Calculated properties

Calculations on a Ti substitutional on Nb in Cl2 Nb1 Se2 (space group No. 2) (site fraction 1/6) with r2SCAN+D3(BJ) yield a calculated max. energy gap near E<sub>F</sub> of 0.804 eV and a calculated E<sub>gap</sub> (HOMO-LUMO) of 0.804 eV.
Calculations on a Sb substitutional on Cu in Al1 Cu1 Pt2 (space group No. 123) (site fraction 1/8) with r2SCAN meta-GGA yield a density of states within about 0.4 eV of the Fermi energy of 0.266 states/eV per atom.
With SOGGA, we obtain for Pt2AuTe3 (space group P-3m1) (remark: doubtful: it includes the strain energy of another functional's geometry) a ΔE<sub>f</sub> of -0.2 eV per atom.
With r2SCAN meta-GGA, we obtain for a neutral Ni-on-Pd antisite in Hf2PdNiSi4 (space group Pm) (32-atom cell, from the pure elements) a defect formation enthalpy ΔH<sub>f</sub> of 0.3 eV.
With r2SCAN+rVV10, we obtain for a neutral interstitial B atom in Cu6 Ge2 Y1 (space group No. 123) (relative to the pure elements, supercell of 36 atoms) a defect formation enthalpy ΔH<sub>f</sub> of 1.5 eV.
With rSCAN, we obtain for Hf substituting for V in VWMoRu (space group F-43m) (1 in 8) a density of states within about 0.4 eV of the Fermi energy of 0.904 states/eV per atom.
With DFT (PBEsol), we obtain for Cr substituting for Lu in M'-LuTaO4 (space group P2/c) (1 in 4) (remark: doubtful) a maximum spin magnetic moment on a single atom of 2.368 μ_B.
With HISS, we obtain for NbCuAl (space group I4mm) a calculated band gap of 0.0 eV.
Calculations on Be1 Cd1 P4 Si1 Sn1 (space group No. 82) with r2SCAN meta-GGA yield an electron effective mass m* of 0.31 m_e.
With LAK, we obtain for Sn2GeC (space group P-4m2) a density of states within about 0.4 eV of the Fermi energy of 0.116 states/eV per atom and an excess enthalpy over a mechanical mixture of F-43m SnC and F-43m SnGe of 286.6 meV/atom.
Calculations on a sheet of Co1 I1 Te1 (space group No. 12) (2L) with DFT-LDA yield a CBM depth below vacuum of 4.5 eV.
Calculations on Ir1 Ni1 Sr1 Zn1 (space group No. 160) with r2SCAN meta-GGA yield a ΔE<sub>f</sub> of -0.3 eV per atom.